DFT results

Task: estimate the PET-OMat-S+D3(BJ) (machine-learned potential) result for CuAlI4 [#82].
Answer: shear modulus (VRH average) 9.42 GPa, VRH Young's modulus 23.34 GPa, C11 22.11 GPa, C12 6.82 GPa, C13 13.65 GPa and C33 25.79 GPa

Task: estimate the PET-MAD-S 1.6 (machine-learned potential) result for Hg3STeSe [#4].
Answer: volume 30.3 Å³ per atom

Q: What does DFT-LDA give for RuAuSn4 [#123]?
A: The heat of formation is -0.09 eV atom⁻¹.

Q: What does DFT (r2SCAN) give for Ba2HfPtO6 [#225]?
A: The orientationally averaged electronic relative permittivity εr,∞ is 5.412, the zero-frequency electronic refractive index (directional average) is 2.326 and the extraordinary minus ordinary refractive index is 0.000.